Calculations on trigonal Mo2WTaP4 [P3m1, #156] with PBEsol yield a density of 8.809 g/cm³, a mean distance to the nearest neighbour of 2.401 Å, a lattice constant a of 2.994 Å, a lattice constant c of 16.53 Å and a mean distance from the P site to its 4 nearest neighbours of 2.426 Å.
With r2SCAN, we obtain for rutile HfO2 a density of 9.397 g/cm³, a mean distance to the nearest neighbour of 2.079 Å, a lattice constant a of 4.817 Å, a lattice constant c of 3.206 Å and a shortest distance from Hf to another atom of 2.079 Å. As measured, HfO2 (tetragonal, P42/nmc) has a density of 10 g/cm³.
With PBE+D3(BJ), we obtain for tetragonal HgMgCl4 [P-4m2, #115] (at 2 GPa) a density of 4.381 g/cm³, a mean distance to the nearest neighbour of 2.456 Å, a shortest distance from Mg to its first shell of neighbours of 2.392 Å, a longest distance from Mg to its first shell of neighbours of 2.392 Å and a change in volume of -14.44 %.
Calculations on HfSi2Ge3 [P3m1] with PBE yield a density of 5.195 g/cm³, a mean distance to the nearest neighbour of 2.462 Å, a lattice constant a of 4.010 Å, a lattice constant c of 10.39 Å and a mean distance from the Hf site to its 4 nearest neighbours of 2.642 Å.
With PBEsol, we obtain for orthorhombic SnCu2Co [Pmmn, #59] a density of 9.636 g/cm³, a mean distance to the nearest neighbour of 2.556 Å, a lattice constant a of 4.231 Å, a lattice constant b of 5.183 Å, a lattice constant c of 4.789 Å and a mean distance from the Co site to its 12 nearest neighbours of 2.653 Å.
Calculations on rhombohedral Pb7S4Se3 [R3m, #160] with PBE yield a density of 7.619 g/cm³, a mean distance to the nearest neighbour of 3.034 Å, a lattice constant a of 4.307 Å and a lattice constant c of 73.88 Å.
Calculations on rhombohedral LiSbF6 [R-3, #148] with PBEsol yield a density of 3.815 g/cm³, a mean distance to the nearest neighbour of 1.921 Å, a lattice constant a of 5.177 Å, a lattice constant c of 13.65 Å and a mean distance from the Sb site to its 6 nearest neighbours of 1.906 Å. Experimentally, it has a = 5.18, c = 13.6 Å (rhombohedral, single crystal, single-crystal X-ray diffraction).
With PBE, we obtain for monoclinic Ta2ZrC3 [C2/m, #12] (C2/m order) a density of 11.52 g/cm³, a mean distance to the nearest neighbour of 2.252 Å, a lattice constant a of 5.567 Å, a lattice constant b of 9.636 Å, a lattice constant c of 5.576 Å and a β of the conventional cell of 109.5 °.